Task: estimate the HISS result for a Cs₃Cl₂Br(101̄0) slab (P3̄m1, #164) (12.8 Å thick).
Answer: calculated lowest direct band-gap energy E_dir 5.091 eV

Q: What does HISS+SOC give for a slab cut parallel to the (001) plane of ZrS₂ (approximately 13 Å thick, with Te on the outermost S sites) (remark: doubtful: the k-points may have missed a band edge, or a crossing of bands)?
A: The calculated lowest direct band-gap energy E_dir is 0.492 eV.

Task: estimate the SOGGA result for the (10-10) surface of BeZn2STe2 (P63mc) (10.4 Å film).
Answer: calculated lowest direct band-gap energy E_dir 1.361 eV

Q: What does hybrid DFT (HSE06) give for a MgCdTe₂(010) slab (Cm, #8) (11.4 Å thick)?
A: The calculated lowest direct band-gap energy E_dir is 2.672 eV.

Task: estimate the HISS result for the (11-20) surface of MgCdZn2Te4 (P3m1) (8.8 Å film).
Answer: calculated lowest direct band-gap energy E_dir 3.195 eV

Q: What does DFT (r2SCAN) give for a GaInAs₂(110) slab (Pmc2₁, #26) (7.2 Å thick)?
A: The calculated lowest direct band-gap energy E_dir is 1.297 eV.
In experiments on Ga0.5In0.5As (alloy, F-43m), the band gap is 0.72 eV (polycrystal, 300 K, direct, n = 5e16 to 2.5e18 cm-3, photoconductivity).

Task: estimate the PBEsol+D3(BJ) result for CsBeCl3 (C2/m).
Answer: calculated lowest direct band-gap energy E_dir 5.673 eV

Task: estimate the DFT (PBEsol) result for BaLaNO (Pca2₁, #29).
Answer: calculated lowest direct band-gap energy E_dir 1.074 eV